the gas-phase ligand exchange NiCl2 + Al(N(CH3)2)3 → Ni(N(CH3)2)Cl + Al(N(CH3)2)2Cl by ωB97X-D3(BJ) -> Ni-N distance (new bond, first product) 1.77 Å, Ni-N Mayer BO (bond formed, product 1) 1.07, q_Hirshfeld(Ni) in product 1 0.34 e, Al–Cl internuclear separation for the new bond in the second-listed product 2.10 Å, Mayer bond order of the second product's new aluminum–chlorine bond 1.13, Hirshfeld partial charge q(Al) in the second product 0.57 e
product complex of the gas-phase ligand exchange Ni(dmap)2 + SiH(CH3)3 → NiH(dmap) + Si(CH3)3(OCH(CH2N(CH3)2)(CH3)), singlet; dmap: 1-dimethylamino-2-propoxide by ωB97X-D3(BJ) -> Ni-N internuclear distance for the bond broken in going from reactants to products 1.97 Å, Mayer bond order for the nickel–nitrogen bond that undergoes cleavage in the reaction 0.42, Si-H internuclear distance for the bond broken in going from reactants to products 4.03 Å, Mayer bond order for the silicon–hydrogen bond that undergoes cleavage in the reaction 0.00, r(Ni–H) for the bond made in the reaction 1.49 Å, Mayer bond order of the Ni–H bond formed in the reaction 1.00